Simulation summary

crystal & space group & method & result \\
\hline
C13H16O4 & P21 & r²SCAN+rVV10 & avg. Bader charge (C) 0.30 e; avg. Bader charge (H) 0.05 e; avg. Bader charge (O) -1.19 e \\
NiRh$_{3}$Ga intermetallic & #63 & r²SCAN & avg. Bader charge (Ni) 0.20 e; avg. Bader charge (Rh) -0.27 e; avg. Bader charge (Ga) 0.63 e \\
Cu$_{4}$Au$_{3}$Ga$_{2}$ intermetallic & #12 & r²SCAN & avg. Bader charge (Cu) 0.13 e; avg. Bader charge (Au) -0.51 e; avg. Bader charge (Ga) 0.52 e \\
Rb$_{2}$PbHg$_{2}$Te$_{4}$ (rubidium lead mercury telluride) & #12 & r²SCAN+rVV10 & avg. Bader charge (Rb) 0.79 e; avg. Bader charge (Pb) 0.81 e; avg. Bader charge (Hg) 0.13 e; avg. Bader charge (Te) -0.66 e \\